Calculations on Sr2SnI6 (space group C2/m) (-1.5% biaxial strain in the (001) plane) with LDA yield a theoretical band gap of 2.32 eV.
Calculations on tetragonal ytterbium palladium silicide YbPd2Si2 (space group I4/mmm, no. 139) with r2SCAN+rVV10 yield a theoretical band gap of 0.00 eV. In the lab, it shows a band gap of 0 eV (ThCr2Si2 type, a metal, no gap).